First-principles data

When the recoil ejection of F from the surface of fluorinated α-Al2O3(0001) with 15.3 bridging F per nm² (PKA: outermost F, 2 F-Al bonds to the surface, recoil energy 13.18 eV at polar angle 50° from the outward normal, random unblocked azimuth, 1.37 nm² cell, 0 K, single MD trajectory) is calculated with r2SCAN molecular dynamics, the strongest attractive force pulling the fluorine atom back towards the surface is 2.58 eV/Å, the upward shift of the fluorine atom where the force is largest is 0.40 angstrom, the angle between the flight direction and the surface normal as the F comes clear is 35 deg, the lateral kinetic energy of the F atom as it clears the surface is 0.63 eV, the instantaneous kinetic energy of the substrate atoms as the F breaks clear is 1.67 eV and the Δr_max of the slab atoms as the ejected F comes clear is 0.78 angstrom.
We ran r2SCAN molecular dynamics on the recoil ejection of F from the surface of a-InGaZnO4, initially bare, after adding HF at 3.4 nm⁻² (F atom 0.90 Å below the topmost atom, with 1 F-In bond to the surface, 6.529 eV recoil along the outward surface normal, 1.16 nm² cell, 0 K, single trajectory) (remark: the fragment may still share charge with the slab where its flight was stopped; a learned potential made the glass) and found that its strongest attractive force pulling the fluorine atom back towards the surface is 2.33 eV/Å, its upward shift of the fluorine atom where the force is largest is 0.89 angstrom, its angle between the flight direction and the surface normal as the F comes clear is 30 deg, its lateral kinetic energy of the F atom as it clears the surface is 0.46 eV, its instantaneous kinetic energy of the substrate atoms as the F breaks clear is 0.42 eV and its Δr_max of the slab atoms as the ejected F comes clear is 0.79 angstrom.